Computed values

Compound & System & Theory & Bader charge of B (mean over 2 atoms 3.5 Å from the defect's centre) [e] & Bader charge of B (one atom 3.6 Å from the defect's centre) [e] & Bader charge of B (one atom 3.8 Å from the defect's centre) [e] & Bader charge of B (one atom 4.1 Å from the defect's centre) [e] \\
\hline
hexagonal BN & (Be_B–V_N) defect complex, at the experimental lattice parameters, charge state +2 & r2SCAN & 2.21 & 2.21 & 2.21 & 2.22 \\